Calculated properties

- Al2N (space group R-3m): SCAN+rVV10 density of states within about 0.2 eV of the Fermi level 0.171 states/eV per atom
- Ga2PSb (space group P3m1, trigonal), +1% uniaxial strain along [1-100]: PBEsol density of states within about 0.2 eV of the Fermi level 0.054 states/eV per atom, energy relative to the unstrained cell 0.715 meV/atom, uniaxial stress, positive in tension 0.941 GPa
- Ga3RuCa2 (space group R-3m, rhombohedral): LDA density of states within about 0.2 eV of the Fermi level 0.604 states/eV per atom
- W7Ge (space group Pm-3, cubic): r2SCAN+SOC density of states within about 0.2 eV of the Fermi level 0.434 states/eV per atom
- bcc Pt: LDA (VWN) density of states within about 0.2 eV of the Fermi level 0.972 states/eV per atom, mean Fermi velocity 6.741 10⁵ m/s
- GaHf2N (space group R3m, rhombohedral): optB88-vdW density of states within about 0.2 eV of the Fermi level 0.351 states/eV per atom, mean Fermi velocity 5.042 10⁵ m/s
- Al3RhRu3Nb (space group Amm2, orthorhombic): HSE06 density of states within about 0.2 eV of the Fermi level 0.266 states/eV per atom
- Cr2FeS4 (space group C2/m, monoclinic), -2.4% biaxial strain in the (001) plane, other dimensions held: PBEsol density of states within about 0.2 eV of the Fermi level 0.600 states/eV per atom, energy relative to the unstrained cell 17.03 meV/atom, mean in-plane stress, positive in tension -9.379 GPa